Benchmark for stannite Cu2ZnGeTe4

### Lattice constant a
| source | value | notes |
|---|---|---|
| DFT-LDA | 5.914 Å | calculated |
| r2SCAN meta-GGA | 6.027 Å | calculated |
| DFT (PBEsol) | 5.99 Å | calculated |
| experiment | 5.954 Å | reported as stannite, Cu/Zn disorder likely, X-ray diffraction |